Simulation summary

Fe₇Ni₂ in P-3m1, No. 164 / r2SCAN / Fe 3d partial density of states at the Fermi level per eV per Fe atom 0.44 / Ni 3d partial density of states at the Fermi level per eV per Ni atom 0.60
MgW2Rh9 in P4/mmm / r2SCAN / L* (CIELAB colour) 85 / a* (CIELAB colour) -1 / CIELAB b* -4 / CIELAB chroma 4
Cu₂CdSnSe₂S₂ in C2, No. 5 / r2SCAN / electron mass in a direction 5° away from the perpendicular to the b–c plane 0.053 m0 / me* (5° from [001]) 0.062 m0 / electron effective mass along the b axis 0.063 m0
PdAgAu₆ in Amm2, No. 38 / r2SCAN / mean Pd Bader volume 15.5 Å3 / mean Ag Bader volume 14.9 Å3 / mean Au Bader volume 17.8 Å3
RuRh2In4 in I4/mmm / r2SCAN / R(450 nm) 46 % / R(550 nm) 56 % / R(633 nm) 58 % / R(650 nm) 58 %
Ca₂Cu₄As₃P in P-4m2, No. 115 / r2SCAN / maximum ρλ over the transport axes 57.4 ×10⁻¹⁶ Ω m²
C13H9NO6 in P-1 / r2SCAN+rVV10 / C 2p electron count per atom (filled states) 2.6 / occupied C 2p band centre relative to the VBM -5.13 eV / H 1s electron count per atom (filled states) 0.6 / occupied H 1s band centre relative to the VBM -5.60 eV / O 2p electron count per atom (filled states) 4.4 / occupied O 2p band centre relative to the VBM -3.95 eV
Sr₃CaFe₄O₁₂ in P4/mmm, No. 123 / r2SCAN+U / Fe magnetic moment 3.47 μB